Relaxed structures from a DFT study of Ta on Pt's site at the 1/2⟨110⟩ 60° dislocation in Pt (Fm-3m)

They can include metastable forms and reference structures, such as a clean host or a free molecule. Learned potentials proposed many of the starting structures, and made any amorphous part.

The defect in the dipole's cell (Pt629Ta), relaxed in PBEsol with the first 420 atoms held:
630
Lattice="42.2779 0 -0.6929 1.1936 27.1104 0.6847 0 0 8.3149" pbc="T T T"
Pt 19.886 1.14 -0.294
Pt 26.504 3.087 -0.287
Pt 40.86 10.074 -0.264
Pt 42.398 12.442 -0.335
Pt 14.929 1.365 -0.198
Pt 28.166 5.28 -0.194
Pt 23.306 5.441 -0.23
Pt 25.012 7.633 -0.173
Pt 39.349 7.726 -0.17
Pt 31.406 2.979 -0.138
Pt 41.211 3.319 -0.053
Pt 33.006 5.25 -0.098
Pt 37.839 5.403 -0.083
Pt 29.799 7.508 -0.136
Pt 34.577 7.553 -0.115
Pt 39.685 1.034 0.012
Pt 36.293 3.096 -0.031
Pt 6.497 8.136 0.16
Pt 19.104 19.406 0.208
Pt 3.283 10.302 0.276
Pt 1.832 7.935 0.397
Pt 19.376 26.111 0.375
Pt 3.902 3.552 0.641
Pt 0.425 5.613 0.55
Pt 2.385 1.282 0.67
Pt 5.384 5.79 0.67
Pt 7.409 1.505 0.841
Pt 42.799 23.824 0.782
Pt 22.359 1.022 1.047
Pt 17.409 1.259 1.143
Pt 24.053 3.176 1.091
Pt 40.049 12.33 1.115
Pt 41.607 14.702 1.062
Pt 12.444 1.446 1.191
Pt 28.954 3.017 1.151
Pt 19.124 3.394 1.151
Pt 9.064 3.68 1.159
Pt 30.59 5.237 1.244
Pt 25.738 5.352 1.16
Pt 20.866 5.542 1.173
Pt 15.929 5.752 1.247
Pt 27.405 7.556 1.227
Pt 22.625 7.728 1.214
Pt 41.734 7.829 1.162
Pt 38.498 9.97 1.181
Pt 33.849 3.011 1.324
Pt 14.135 3.605 1.255
Pt 35.419 5.313 1.308
Pt 40.266 5.507 1.277
Pt 10.762 5.854 1.346
Pt 32.19 7.507 1.269
Pt 36.963 7.631 1.253
Pt 17.899 7.949 1.26
Pt 13.284 8.148 1.343
Pt 19.616 10.17 1.302
Pt 37.2 0.908 1.405
Pt 42.171 1.156 1.377
Pt 38.747 3.204 1.353
Pt 8.763 8.133 1.436
Pt 14.958 10.408 1.369
Pt 21.236 12.392 1.36
Pt 16.558 12.638 1.411
Pt 2.049 26.11 1.411
Pt 7.009 26.345 1.436
Pt 10.299 10.499 1.458
Pt 11.866 12.784 1.473
Pt 18.149 14.861 1.467
Pt 13.451 15.044 1.499
Pt 8.742 15.061 1.545
Pt 15.062 17.283 1.539
Pt 10.327 17.362 1.539
Pt 7.154 19.589 1.536
Pt 3.893 21.74 1.505
Pt 8.726 21.892 1.52
Pt 5.439 24.047 1.453
Pt 5.625 10.413 1.583
Pt 7.17 12.741 1.56
Pt 4.032 14.919 1.631
Pt 5.595 17.263 1.58
Pt 2.381 19.417 1.591
Pt 16.719 19.502 1.596
Pt 11.931 19.631 1.558
Pt 13.566 21.857 1.617
Pt 10.327 24.161 1.561
Pt 4.186 8.041 1.68
Pt 0.937 10.184 1.742
Pt 2.468 12.557 1.679
Pt 0.869 17.07 1.684
Pt 18.426 21.693 1.653
Pt 20.14 23.853 1.695
Pt 15.229 24.049 1.711
Pt 21.849 25.993 1.715
Pt 11.971 26.372 1.709
Pt 16.908 26.219 1.792
Pt 2.878 5.714 1.933
Pt 1.406 3.435 2.005
Pt 4.893 1.414 2.082
Pt 41.839 25.987 2.124
Pt 6.46 3.672 2.175
Pt 42.273 19.314 2.337
Pt 42.398 12.442 2.437
Pt 19.886 1.14 2.478
Pt 9.943 1.492 2.474
Pt 26.504 3.087 2.484
Pt 21.594 3.28 2.498
Pt 23.306 5.441 2.541
Pt 40.859 10.074 2.507
Pt 14.929 1.365 2.573
Pt 31.406 2.979 2.634
Pt 16.637 3.508 2.587
Pt 28.166 5.28 2.577
Pt 18.411 5.65 2.59
Pt 8.079 5.824 2.644
Pt 29.799 7.508 2.636
Pt 25.012 7.633 2.599
Pt 39.349 7.726 2.602
Pt 20.252 7.835 2.617
Pt 36.293 3.096 2.741
Pt 41.211 3.319 2.719
Pt 11.615 3.668 2.662
Pt 33.006 5.25 2.674
Pt 37.839 5.403 2.688
Pt 13.394 5.828 2.683
Pt 34.577 7.553 2.657
Pt 15.576 8.061 2.684
Pt 21.955 10.049 2.667
Pt 17.285 10.295 2.717
Pt 39.685 1.034 2.783
Pt 11.017 8.177 2.773
Pt 12.629 10.482 2.798
Pt 18.898 12.518 2.77
Pt 14.214 12.732 2.826
Pt 2.986 23.939 2.84
Pt 4.534 26.236 2.789
Pt 6.497 8.136 2.932
Pt 7.97 10.47 2.898
Pt 9.519 12.784 2.899
Pt 15.803 14.967 2.87
Pt 11.096 15.078 2.904
Pt 17.423 17.193 2.923
Pt 7.96 17.331 2.938
Pt 12.695 17.344 2.923
Pt 4.767 19.512 2.939
Pt 9.541 19.634 2.925
Pt 1.466 21.637 2.916
Pt 6.312 21.83 2.886
Pt 11.142 21.902 2.95
Pt 7.883 24.131 2.87
Pt 9.486 26.403 2.935
Pt 3.283 10.302 3.048
Pt 4.817 12.664 3.001
Pt 6.387 15.004 2.968
Pt 3.231 17.173 3.01
Pt 19.104 19.406 2.98
Pt 14.325 19.58 2.967
Pt 15.994 21.783 3.035
Pt 12.779 24.121 3.044
Pt 1.679 14.814 3.077
Pt 17.681 23.958 3.103
Pt 19.376 26.111 3.147
Pt 1.832 7.935 3.169
Pt 14.443 26.308 3.173
Pt 0.425 5.613 3.322
Pt 2.385 1.282 3.441
Pt 3.902 3.552 3.412
Pt 5.385 5.79 3.442
Pt 7.409 1.505 3.613
Pt 42.799 23.824 3.553
Pt 22.359 1.022 3.818
Pt 41.607 14.702 3.833
Pt 17.409 1.259 3.915
Pt 28.954 3.017 3.923
Pt 24.053 3.176 3.863
Pt 19.124 3.394 3.923
Pt 9.064 3.68 3.931
Pt 25.738 5.352 3.931
Pt 20.866 5.543 3.944
Pt 41.734 7.829 3.933
Pt 40.049 12.33 3.886
Pt 12.444 1.446 3.963
Pt 14.135 3.605 4.027
Pt 30.59 5.237 4.016
Pt 40.266 5.507 4.048
Pt 15.929 5.752 4.018
Pt 32.19 7.507 4.04
Pt 27.405 7.556 3.998
Pt 36.963 7.631 4.025
Pt 22.625 7.728 3.986
Pt 17.9 7.949 4.032
Pt 38.498 9.97 3.953
Pt 42.171 1.156 4.149
Pt 33.849 3.011 4.096
Pt 38.747 3.204 4.125
Pt 35.419 5.313 4.079
Pt 10.763 5.854 4.118
Pt 13.284 8.148 4.114
Pt 19.616 10.17 4.074
Pt 14.958 10.408 4.14
Pt 21.236 12.392 4.132
Pt 37.2 0.908 4.177
Pt 8.763 8.133 4.208
Pt 10.299 10.499 4.23
Pt 16.558 12.638 4.183
Pt 11.866 12.784 4.245
Pt 18.149 14.861 4.239
Pt 5.439 24.047 4.225
Pt 2.049 26.11 4.182
Pt 7.009 26.345 4.208
Pt 7.17 12.741 4.331
Pt 13.451 15.044 4.271
Pt 8.742 15.061 4.316
Pt 15.062 17.283 4.311
Pt 10.327 17.362 4.311
Pt 7.153 19.589 4.308
Pt 11.931 19.631 4.33
Pt 3.893 21.74 4.277
Pt 8.726 21.892 4.292
Pt 10.327 24.161 4.332
Pt 5.625 10.413 4.355
Pt 2.468 12.557 4.45
Pt 4.032 14.919 4.403
Pt 5.595 17.263 4.352
Pt 2.381 19.417 4.362
Pt 16.719 19.502 4.367
Pt 18.426 21.693 4.425
Pt 13.566 21.857 4.389
Pt 4.186 8.041 4.452
Pt 0.937 10.184 4.514
Pt 0.869 17.07 4.456
Pt 20.14 23.853 4.467
Pt 15.229 24.049 4.482
Pt 21.849 25.992 4.487
Pt 11.971 26.372 4.48
Pt 16.908 26.219 4.564
Pt 2.878 5.714 4.705
Pt 1.406 3.435 4.777
Pt 4.894 1.414 4.854
Pt 6.46 3.672 4.947
Pt 41.839 25.987 4.895
Pt 42.273 19.314 5.109
Pt 19.886 1.14 5.25
Pt 9.943 1.492 5.246
Pt 42.398 12.442 5.208
Pt 14.929 1.365 5.345
Pt 26.504 3.087 5.256
Pt 21.594 3.28 5.27
Pt 28.166 5.28 5.349
Pt 23.306 5.441 5.313
Pt 40.859 10.074 5.279
Pt 31.406 2.979 5.406
Pt 16.638 3.508 5.359
Pt 11.615 3.668 5.433
Pt 33.006 5.25 5.445
Pt 18.412 5.65 5.362
Pt 8.079 5.824 5.416
Pt 29.799 7.508 5.408
Pt 25.012 7.633 5.37
Pt 34.577 7.553 5.428
Pt 39.349 7.726 5.373
Pt 20.252 7.835 5.389
Pt 21.955 10.049 5.439
Pt 36.293 3.096 5.513
Pt 41.211 3.319 5.491
Pt 37.839 5.403 5.46
Pt 13.394 5.828 5.455
Pt 15.576 8.061 5.456
Pt 11.017 8.177 5.545
Pt 17.285 10.295 5.489
Pt 18.898 12.518 5.542
Pt 39.685 1.034 5.555
Pt 12.629 10.482 5.569
Pt 14.214 12.732 5.597
Pt 15.803 14.967 5.641
Pt 2.986 23.939 5.612
Pt 7.883 24.131 5.642
Pt 4.534 26.236 5.56
Pt 6.497 8.136 5.703
Pt 7.97 10.47 5.67
Pt 9.519 12.784 5.67
Pt 6.387 15.004 5.739
Pt 11.096 15.078 5.675
Pt 17.423 17.193 5.695
Pt 7.96 17.331 5.71
Pt 12.695 17.344 5.695
Pt 4.767 19.512 5.711
Pt 9.541 19.634 5.697
Pt 14.325 19.58 5.739
Pt 1.465 21.637 5.688
Pt 6.312 21.83 5.658
Pt 11.142 21.902 5.722
Pt 9.486 26.403 5.706
Pt 3.283 10.302 5.819
Pt 4.817 12.664 5.772
Pt 1.679 14.814 5.848
Pt 3.231 17.173 5.782
Pt 19.104 19.406 5.751
Pt 15.994 21.783 5.807
Pt 12.779 24.121 5.815
Pt 1.832 7.935 5.94
Pt 17.68 23.958 5.875
Pt 19.376 26.111 5.919
Pt 14.443 26.308 5.944
Pt 0.425 5.613 6.093
Pt 2.385 1.282 6.213
Pt 3.902 3.552 6.184
Pt 5.385 5.79 6.213
Pt 42.799 23.824 6.325
Pt 7.409 1.505 6.384
Pt 22.359 1.022 6.59
Pt 24.053 3.176 6.634
Pt 41.607 14.702 6.605
Pt 17.409 1.259 6.687
Pt 12.444 1.446 6.735
Pt 28.954 3.017 6.695
Pt 19.124 3.394 6.695
Pt 9.064 3.68 6.702
Pt 25.738 5.352 6.703
Pt 20.866 5.543 6.716
Pt 41.734 7.829 6.705
Pt 38.498 9.97 6.725
Pt 40.049 12.33 6.658
Pt 14.135 3.605 6.798
Pt 30.59 5.237 6.788
Pt 40.266 5.507 6.82
Pt 15.929 5.752 6.79
Pt 32.19 7.507 6.812
Pt 27.405 7.556 6.77
Pt 36.963 7.631 6.797
Pt 22.625 7.728 6.758
Pt 17.9 7.949 6.803
Pt 19.616 10.17 6.846
Pt 37.2 0.908 6.948
Pt 42.171 1.156 6.921
Pt 33.849 3.011 6.867
Pt 38.747 3.204 6.897
Pt 35.419 5.313 6.851
Pt 10.762 5.854 6.889
Pt 13.284 8.148 6.886
Pt 14.958 10.408 6.912
Pt 21.236 12.392 6.904
Pt 8.763 8.133 6.98
Pt 10.299 10.499 7.002
Pt 16.558 12.638 6.954
Pt 11.866 12.784 7.017
Pt 18.149 14.861 7.011
Pt 13.451 15.044 7.042
Pt 3.893 21.74 7.048
Pt 5.439 24.047 6.996
Pt 2.049 26.11 6.954
Pt 7.009 26.345 6.979
Pt 5.625 10.413 7.126
Pt 7.17 12.741 7.103
Pt 8.742 15.061 7.088
Pt 5.595 17.263 7.123
Pt 15.062 17.283 7.083
Pt 10.327 17.362 7.083
Pt 2.381 19.417 7.134
Pt 16.719 19.502 7.139
Pt 7.153 19.589 7.08
Pt 11.931 19.631 7.101
Pt 8.726 21.892 7.063
Pt 10.327 24.161 7.104
Pt 4.186 8.041 7.224
Pt 2.468 12.557 7.222
Pt 4.032 14.919 7.174
Pt 0.869 17.07 7.227
Pt 18.426 21.693 7.196
Pt 13.566 21.857 7.16
Pt 20.14 23.853 7.239
Pt 0.937 10.184 7.286
Pt 15.229 24.049 7.254
Pt 21.849 25.992 7.259
Pt 16.908 26.219 7.336
Pt 11.971 26.372 7.252
Pt 1.406 3.435 7.549
Pt 2.878 5.714 7.477
Pt 4.893 1.414 7.625
Pt 6.46 3.672 7.718
Pt 41.839 25.987 7.667
Pt 42.273 19.314 7.88
Pt 9.943 1.492 8.018
Pt 21.594 3.28 8.042
Pt 16.637 3.508 8.131
Pt 18.411 5.65 8.134
Pt 11.615 3.668 8.205
Pt 8.079 5.824 8.187
Pt 13.393 5.828 8.227
Pt 20.252 7.835 8.16
Pt 15.576 8.061 8.227
Pt 21.955 10.049 8.211
Pt 11.017 8.177 8.317
Pt 17.285 10.295 8.261
Pt 12.629 10.482 8.341
Pt 18.898 12.518 8.314
Pt 4.533 26.236 8.332
Pt 7.97 10.47 8.442
Pt 14.214 12.732 8.369
Pt 9.519 12.784 8.442
Pt 15.803 14.967 8.413
Pt 11.096 15.078 8.447
Pt 6.312 21.83 8.429
Pt 2.986 23.939 8.384
Pt 7.883 24.131 8.414
Pt 4.817 12.664 8.544
Pt 6.387 15.004 8.511
Pt 17.423 17.193 8.467
Pt 7.96 17.331 8.482
Pt 12.695 17.344 8.467
Pt 4.767 19.512 8.483
Pt 9.541 19.634 8.468
Pt 14.325 19.58 8.511
Pt 1.465 21.637 8.46
Pt 11.142 21.902 8.493
Pt 9.485 26.403 8.478
Pt 1.679 14.814 8.62
Pt 3.231 17.173 8.554
Pt 15.994 21.783 8.578
Pt 17.68 23.958 8.647
Pt 12.779 24.121 8.587
Pt 14.443 26.308 8.716
Pt 24.827 0.912 -0.366
Pt 29.764 0.767 -0.276
Pt 39.257 14.587 -0.26
Pt 36.134 9.881 -0.161
Pt 37.695 12.227 -0.211
Pt 26.67 9.848 -0.117
Pt 31.403 9.785 -0.12
Pt 28.281 12.098 -0.08
Pt 32.984 12.091 -0.127
Pt 29.863 14.385 -0.056
Pt 34.552 14.407 -0.138
Pt 31.417 16.708 -0.052
Pt 34.73 0.806 -0.013
Pt 23.577 12.265 -0.046
Pt 25.167 14.484 0.006
Pt 32.921 19.021 -0.034
Pt 20.489 14.737 0.059
Pt 26.753 16.715 0.05
Pt 22.1 16.959 0.117
Pt 28.393 18.972 0.069
Pt 31.113 21.263 0.068
Pt 23.8 19.185 0.163
Pt 25.848 21.377 0.167
Pt 20.872 21.597 0.249
Pt 29.301 25.688 0.245
Pt 32.718 23.486 0.296
Pt 22.621 23.74 0.268
Pt 24.333 25.87 0.275
Pt 34.347 25.659 0.591
Pt 36.344 21.348 0.75
Pt 37.834 23.591 0.776
Pt 39.352 25.863 0.751
Pt 41.308 21.53 0.867
Pt 27.289 0.825 1.03
Pt 39.898 19.207 1.011
Pt 38.443 16.841 1.138
Pt 35.339 12.138 1.224
Pt 36.905 14.48 1.192
Pt 32.245 0.742 1.265
Pt 29.037 9.797 1.269
Pt 33.769 9.808 1.251
Pt 24.306 9.937 1.27
Pt 30.633 12.07 1.285
Pt 25.927 12.16 1.32
Pt 32.207 14.353 1.297
Pt 33.745 16.674 1.291
Pt 35.228 19 1.258
Pt 27.512 14.398 1.363
Pt 22.827 14.608 1.419
Pt 29.081 16.651 1.401
Pt 30.663 18.963 1.381
Pt 24.424 16.829 1.472
Pt 19.766 17.08 1.524
Pt 26.092 19.065 1.526
Pt 28.373 21.295 1.492
Pt 30.128 23.465 1.545
Pt 21.457 19.299 1.575
Pt 33.671 21.312 1.604
Pt 23.323 21.487 1.603
Pt 25.111 23.617 1.597
Pt 26.81 25.76 1.621
Pt 31.791 25.647 1.742
Pt 35.275 23.476 2.022
Pt 36.842 25.732 2.109
Pt 38.857 21.43 2.249
Pt 40.327 23.708 2.184
Pt 24.826 0.91 2.406
Pt 40.79 16.959 2.445
Pt 29.758 0.764 2.497
Pt 39.257 14.587 2.512
Pt 37.557 19.097 2.49
Pt 36.133 9.879 2.612
Pt 32.989 12.062 2.648
Pt 37.695 12.225 2.561
Pt 34.551 14.398 2.633
Pt 36.096 16.729 2.605
Pt 31.402 9.777 2.653
Pt 26.669 9.851 2.653
Pt 28.281 12.093 2.692
Pt 23.578 12.266 2.724
Pt 29.863 14.358 2.718
Pt 31.416 16.648 2.736
Pt 34.722 0.799 2.756
Pt 25.166 14.487 2.778
Pt 20.488 14.736 2.831
Pt 26.749 16.717 2.823
Pt 28.406 18.978 2.838
Pt 32.917 19.003 2.759
Pt 30.991 21.268 2.831
Pt 22.097 16.954 2.889
Pt 23.773 19.18 2.936
Pt 25.802 21.378 2.944
Pt 27.607 23.515 2.932
Pt 20.864 21.595 3.023
Pt 22.615 23.738 3.041
Pt 29.285 25.69 3.021
Pt 24.33 25.868 3.047
Pt 32.666 23.453 3.073
Pt 34.319 25.64 3.358
Pt 36.367 21.345 3.518
Pt 37.837 23.593 3.544
Pt 39.35 25.864 3.521
Pt 41.308 21.53 3.638
Pt 27.288 0.824 3.803
Pt 39.898 19.206 3.785
Pt 38.442 16.839 3.911
Pt 32.245 0.741 4.034
Pt 29.037 9.797 4.042
Pt 33.769 9.808 4.028
Pt 24.306 9.938 4.041
Pt 35.34 12.139 3.997
Pt 36.905 14.48 3.962
Pt 35.226 19 4
Pt 30.634 12.069 4.06
Pt 25.927 12.161 4.093
Pt 27.513 14.4 4.136
Pt 32.207 14.358 4.063
Pt 33.744 16.681 4.068
Pt 22.827 14.609 4.192
Pt 29.082 16.655 4.16
Pt 24.425 16.83 4.246
Pt 30.651 18.974 4.218
Pt 19.766 17.08 4.297
Pt 26.093 19.063 4.264
Pt 28.376 21.294 4.271
Pt 30.122 23.456 4.324
Pt 21.459 19.301 4.352
Pt 33.739 21.317 4.36
Pt 23.327 21.488 4.38
Pt 25.112 23.615 4.376
Pt 26.81 25.758 4.397
Pt 31.79 25.643 4.512
Pt 35.304 23.491 4.79
Pt 36.853 25.739 4.877
Pt 38.861 21.426 5.023
Pt 40.33 23.708 4.955
Pt 24.827 0.911 5.178
Pt 40.79 16.958 5.217
Pt 29.762 0.766 5.267
Pt 37.695 12.226 5.333
Pt 39.257 14.587 5.284
Pt 37.539 19.1 5.262
Pt 26.67 9.849 5.424
Pt 31.403 9.784 5.426
Pt 36.134 9.881 5.384
Pt 32.984 12.091 5.42
Pt 34.551 14.409 5.403
Pt 36.098 16.735 5.374
Pt 34.733 0.808 5.527
Pt 28.281 12.099 5.464
Pt 23.576 12.265 5.495
Pt 29.863 14.382 5.493
Pt 31.412 16.703 5.526
Pt 32.914 19.024 5.546
Pt 25.167 14.484 5.55
Pt 20.489 14.737 5.603
Pt 26.755 16.715 5.595
Pt 28.391 18.976 5.619
Pt 31.17 21.267 5.581
Pt 22.101 16.96 5.661
Pt 23.803 19.186 5.708
Pt 25.859 21.376 5.722
Pt 27.637 23.512 5.712
Pt 20.873 21.598 5.796
Pt 32.731 23.486 5.844
Pt 22.622 23.74 5.814
Pt 29.301 25.684 5.792
Pt 24.334 25.87 5.819
Pt 34.352 25.663 6.13
Pt 36.368 21.35 6.292
Pt 37.848 23.595 6.317
Pt 39.357 25.865 6.293
Pt 41.308 21.529 6.411
Pt 27.292 0.826 6.574
Pt 39.895 19.207 6.557
Pt 36.905 14.484 6.734
Pt 38.442 16.843 6.682
Pt 32.254 0.748 6.807
Pt 29.038 9.799 6.813
Pt 33.768 9.816 6.797
Pt 24.305 9.935 6.813
Pt 30.632 12.082 6.831
Pt 35.339 12.144 6.768
Pt 32.202 14.391 6.838
Pt 33.762 16.684 6.834
Pt 35.218 19.008 6.782
Pt 25.92 12.148 6.864
Pt 27.508 14.391 6.907
Pt 29.095 16.704 6.942
Pt 22.827 14.609 6.963
Pt 24.427 16.83 7.016
Ta 30.634 19.018 6.952
Pt 28.517 21.299 7.037
Pt 19.767 17.081 7.068
Pt 26.108 19.062 7.054
Pt 21.465 19.303 7.121
Pt 33.73 21.332 7.144
Pt 23.348 21.49 7.147
Pt 30.19 23.474 7.092
Pt 25.127 23.62 7.144
Pt 26.82 25.761 7.166
Pt 31.814 25.66 7.284
Pt 35.311 23.494 7.563
Pt 40.33 23.707 7.728
Pt 36.859 25.74 7.651
Pt 38.856 21.427 7.797
Pt 40.791 16.958 7.988
Pt 37.536 19.104 8.036
Pt 36.1 16.735 8.15
Pt 27.637 23.515 8.47
